Crystal & Symmetry & System & experimental value & Method & Remark & Result \\
\hline
Ba$_3$HfO$_9$Ti$_2$ & #25 & - & - & SevenNet-0 (machine-learned potential) & - & lowest ω$_{opt}$(Γ) (< 0 if imaginary) -211.8 cm-1 \\
Cu$_2$NNi$_2$ & #123 & uniaxially strained by +1.6% along [110] & - & DFT-HSE06 & - & largest single-site spin moment (m$_{max}$) 0.942 Bohr magnetons \\
selenium (Se) & #152 & -3% equibiaxial strain in (0001) & unstrained Se (trigonal, P3121): hole mass 1.4 m_e (density-of-states) & r2SCAN+rVV10 & doubtful & reciprocal of the direction-averaged inverse hole effective mass 0.322 m_e \\
LaLuO$_8$V$_2$ & #119 & - & - & DFT-PBE & - & CBM effective mass 1.18 m_e \\
CoHgO$_{10}$V$_3$ & #12 & - & - & PBE+U & - & volume per atom 16.0 Å3/atom \\
GeW & #187 & - & - & PET-OMat-S (machine-learned potential) & without LO-TO splitting & highest Γ-point phonon frequency 278 cm-1 \\
6H-zinc sulfide & - & +0.8% equibiaxial strain in (0001) & - & Stillinger-Weber (force field) & - & energy relative to the unstrained structure 0.734 meV per atom; ⟨σ$_∥$⟩ (tension positive) 0.738 GPa \\
GeS$_4$Te & #65 & - & - & MACE-MPA-0 (machine-learned potential) & - & volume per atom 23.1 Å3/atom \\